Q: What does LDA+U give for the (010) surface plane of CuPbF4 (space group C2/m, monoclinic) (11.5 Å thin film) (remark: doubtful: the cells may differ in a second way, such as a distortion that only some of them made, so their differences needn't come from the stated change)?
A: The VBM depth below vacuum is 7.78 eV.

Q: What does r²SCAN give for Cl substituting for Br in a sheet of ZrS2Br2 (3.57% Cl) (remark: doubtful: the result may have an error that comes from the set-up or the analysis)?
A: The VBM depth below vacuum is 6.44 eV.

Task: estimate the N12-SX result for the (100) surface plane of TiTl2O3 (space group Pnma, orthorhombic) (12.6 Å thin film).
Answer: VBM depth below vacuum 5.51 eV

Q: What does DFT-LDA give for the (101) surface of Ba3Y2O6 (space group I4/mmm) (8.5 Å film)?
A: The VBM depth below vacuum is 4.09 eV.

Task: estimate the r2SCAN+D3(BJ) result for the (11-20) surface plane of KFrCl2 (space group R-3m, rhombohedral) (4.7 Å thin film).
Answer: VBM depth below vacuum 6.10 eV

Task: estimate the HSE result for the (010) surface plane of Sn4AuSb3 (space group Pmn21, orthorhombic) (8.0 Å thin film).
Answer: VBM depth below vacuum 4.83 eV

Task: estimate the GGA-PBEsol result for the (10-10) surface of AlSiO3 (space group P-31m) (12.3 Å film).
Answer: VBM depth below vacuum 5.90 eV

Q: What does HSEsol give for the (010) surface plane of Ba2CN2Br2 (space group C2/m, monoclinic) (9.2 Å thin film)?
A: The VBM depth below vacuum is 5.46 eV.

Q: What does GGA-PBEsol give for the (100) surface of Li2AcBS4 (space group I-42m) (12.6 Å film)?
A: The VBM depth below vacuum is 5.98 eV.

Q: What does HSE give for the (010) surface plane of artroeite (H2PbAlO2F3) (11.6 Å thin film)?
A: The VBM depth below vacuum is 7.72 eV.

Q: What does r²SCAN give for the (100) surface of InAl4Sb5 (space group I-4) (9.8 Å film)?
A: The VBM depth below vacuum is 4.84 eV.

Task: estimate the GGA-PBEsol result for the (100) surface plane of ordered AlP0.5As0.5 (space group Pca21, orthorhombic) (3.4 Å thin film).
Answer: VBM depth below vacuum 5.76 eV

Q: What does r²SCAN give for the (100) surface plane of NiLaSrO4 (space group I4mm, tetragonal) (3.8 Å thin film)?
A: The VBM depth below vacuum is 4.05 eV.

Task: estimate the N12-SX result for the (010) surface of RbNa2H3 (space group Immm) (9.5 Å film).
Answer: VBM depth below vacuum 4.54 eV

Task: estimate the TASK result for the (11-20) surface plane of SnPb3MgS5 (space group R3m, rhombohedral) (6.1 Å thin film).
Answer: VBM depth below vacuum 4.21 eV

Q: What does r²SCAN give for the (001) surface plane of AlGa2ScO6 (space group C2/c, monoclinic) (7.7 Å thin film)?
A: The VBM depth below vacuum is 6.70 eV.